First-principles data

Formula  Symmetry  System  experiment  Functional  Result
RuCoPtNi  Pmmm  on the lattice of FeCoPtNi  -  DFT-PBEsol  average nearest-neighbor distance ⟨d_NN⟩ 2.548 Å; mean bond length between the Ru site and its 12 nearest neighbours 2.570 Å
Br1 Cl1 Hf2 N2  Pmm2, no. 25  -  -  PBE+D3(BJ)  volume per atom 20 Å3/atom
TiWCo4  F-43m  +0.75% biaxial strain in the (111) plane  -  DFT-PBE  volume per atom 12 Å3/atom
Al2 In1 N4 Sc1  R3m, no. 160  -  -  DFT-PBE  formation energy from the elements -0.9 eV atom⁻¹
BiInSb2Te6  R3m  -  -  vdW-DF-cx  N(E) within ~0.2 eV of E_F 0.062 states/eV per atom
2H-tungsten diselenide  P6₃/mmc, no. 194  +1% biaxial strain in the (0001) plane  unstrained WSe2 (2H, P63/mmc): smallest direct gap = 1.78 eV (single crystal, 117 K, A exciton series limit, n = 2 to 5, thickness above 200 nm, exciton absorption series)  GFN1-xTB (tight binding)  calculated E_g (direct) 1.826 eV
tantalum mononitride (TaN)  P-62m, no. 189  -  TaN (hexagonal): formation enthalpy = -251 kJ/mol, or -1.3 eV/atom (298 K)  SevenNet-0 (machine-learned potential)  formation energy from the elements -1.0 eV atom⁻¹
Al2 Ge1 O6 Sn1  R3, no. 146  +1.2% biaxial strain in the (0001) plane  -  WC  calculated bandgap 1.3 eV